Calculations on a (21-34)-oriented surface of rhombohedral La₃ScO₆ [No. 148] with r²SCAN+rVV10 yield an electron affinity (semilocal DFT) of 0.31 eV and an ionisation energy I at the semilocal level of 4.78 eV.